Simulation summary

- Ba₃Ge₄Se [Pnma, No. 62]: HSE06 hybrid DFT calculated min. direct gap 1.47 eV, calculated band gap including spin-orbit coupling 1.47 eV
- Sr2Ca2Be3(SO4)F12 [P-4]: HSE06 hybrid DFT calculated min. direct gap 8.75 eV